r2SCAN gives Th2CN (R-3m) a heat of formation of -1.1 eV per atom.
r²SCAN+rVV10 predicts that NaSbSe2 (R-3m) has a highest hole effective mass in any crystal direction of 1.76 m0, an energy separation to the next band at the valence band maximum of 1.24 eV, a minimum energy separation to the next conduction band for states near the CBM of 1.12 eV, a minimum splitting between the top two valence bands near the VBM of 1.02 eV and a highest conduction- or valence-band effective mass m* in any direction of 1.76 m0.
r2SCAN predicts that Ir2CdB2 (I4/mmm) has a magnetization M of 0.0 μ_B/atom.
r2SCAN gives actinium dihydride (Fm-3m) a r2SCAN product λ⟨ω²⟩ of EPC constant and mean square phonon frequency of 656 meV² and a r2SCAN logarithmically averaged phonon energy ħω_log of 17.1 meV.
r2SCAN gives Sr2YSbO6 (Fm-3m) a magnetization M of 0.0 μ_B/atom.
r²SCAN with the coupling to phonons gives fluorite-type rhodium dihydride a Sommerfeld constant γ from r2SCAN of 2.37 mJ/(mol K²).
r2SCAN gives Tl3GaF6 (Fm-3m) a ρ_calc of 7.30 g/cm³, an energy relative to competing phases of 32 meV/atom and an E_coh per atom of 3.77 eV per atom.
r2SCAN predicts that disodium hexafluorotitanate (P321) has an ε∞ of 2.08.
r²SCAN+rVV10 predicts that rubidium triiodoplumbate (Cmcm) has a ρ_calc of 5.21 g/cm³, an energy relative to competing phases of 7 meV/atom and an E_coh per atom of 2.80 eV per atom.
HSE06 gives Li2MgSiS4 (Pmn21) a calculated minimum vertical gap between the valence and conduction bands of 4.49 eV.
r²SCAN+rVV10 predicts that KCdAs (P63/mmc) has an incompressibility of 31 GPa.
HSE06+D3 gives LiCdSb (F-43m) a calculated bandgap energy of 1.3 eV.
r²SCAN+rVV10 gives Ca2SbBr (R-3m) a static dielectric constant of 14.
PET-OMAD, anharmonic (SCPH) (on a structure that the potential relaxed and DFT didn't) gives Zr2AuH2 (I4/mmm) (temperature: 300) a static ω_min in the supercell (SCPH, ML potential, T = 300 K) of 25 1/cm, a static ω of the softest cell-doubling phonon (T = 300 K, SCPH, ML potential) of 41 1/cm, a SCPH anharmonicity score at 300 K computed with a machine-learned interatomic potential of 0.61, a vibrational free energy F_vib at T = 300 K (SCPH, ML potential) of 52.3 meV/atom and a SCPH stabilisation temperature with a machine-learned force field of 0.0 K.
PBE predicts that D019 WIr3 has a ρ_calc of 21.45 g/cm³, an energy relative to competing phases of -203 meV/atom, an E_coh per atom of 7.96 eV per atom and an electronic DOS g(EF) of 0.54 per eV per atom.
r2SCAN predicts that molybdenum dihydride (Fm-3m) has a heat of formation of 0.1 eV per atom.
r2SCAN predicts that Au2ZrAl (Fm-3m) has a mean atomic volume of 18 Å³/atom.
HSE06 predicts that yttrium oxide iodide (C2/m) has a calculated bandgap energy of 4.1 eV.
r2SCAN predicts that Ba2ScSbO6 (Fm-3m) has a heat of formation of -3.0 eV per atom.
r²SCAN+rVV10 predicts that Na2SnF6 (P42/mnm) has an incompressibility of 40 GPa.
HSE06 gives cesium hexafluorostannate(IV) (P-3m1) a calculated minimum vertical gap between the valence and conduction bands of 8.13 eV.
Boltzmann equation in PET-MAD (on a structure that the potential relaxed and DFT didn't) gives LiScO2 (I41/amd) (temperature: 300) a directionally averaged lattice contribution to the thermal conductivity at 300 K (MLFF + BTE) of 6.60 W m-1 K-1, a MLIP-BTE lattice thermal conductivity κL in the best-conducting direction at 300 K of 7.20 W m-1 K-1, a phonon thermal conductivity κph in the direction where it is lowest, from the Boltzmann equation with an ML potential at 300 K of 5.30 W m-1 K-1, a max-to-min anisotropy ratio of the phonon thermal conductivity at 300 K from BTE calculations with a machine-learned force field of 1.35, a directionally averaged lattice thermal conductivity κL of the isotopically pure crystal at 300 K from the phonon BTE with an ML potential of 6.60 W m-1 K-1 and an average phonon broadening relative to mode frequency at 300 K from the BTE with a machine-learning force field of 6.6 %.
HSE06 predicts that trirutile-type lithium hexafluorotitanate has a calculated bandgap energy of 6.8 eV.
r²SCAN+rVV10 gives Cs2LiLuI6 (Fm-3m) a mean atomic volume of 41 Å³/atom.
HSE06 gives KTlSe2 (R-3m) a calculated bandgap energy of 0.9 eV.
r²SCAN+D4 gives alpha-TiNBr (Pmmn) an electron band mass of 0.42 m0.
PBEsol, harmonic gives Cs2AgLuBr6 (Fm-3m) a min ωph(q) over cell-doubling q (PBEsol, < 0 if imaginary) of -5 1/cm, an ω_max(Γ) (PBEsol, no NAC) of 187 1/cm, a maximum phonon frequency (PBEsol) of 198 1/cm, a PBEsol frequency of the most unstable phonon mode (negative, or 0 if no mode is unstable) of -10 1/cm, a lowest zone-centre optic phonon wavenumber calculated with PBEsol (negative when imaginary) of -10 1/cm and an octahedral tilt mode frequency (PBEsol, negative if imaginary) of -10 1/cm.
r2SCAN gives sodium zinc antimonide (P4/nmm) a heat of formation of -0.4 eV per atom.
r2SCAN predicts that hexagonal lithium zinc antimonide has a heat of formation of -0.5 eV per atom.
r2SCAN gives KGaSi (P63/mmc) an ε∞ of 14.42.
r²SCAN+D4 predicts that scandium oxide bromide (C2/m) has a ρ_calc of 3.94 g/cm³ and an energy relative to competing phases of 24 meV/atom.
HSE06 predicts that K2Zn(CO3)2 (R-3m) has a calculated minimum vertical gap between the valence and conduction bands of 5.05 eV.